{"formula": "ferroelectric LiO3Ta", "case": "La dopant on a Li site", "xc": "DD-RSH-CAM", "remark": "less sure for a partly filled d or f shell", "(1+/2+) double donor level above the valence band [eV]": 5.88, "(1+/2+) double donor level below the conduction band [eV]": 0.74}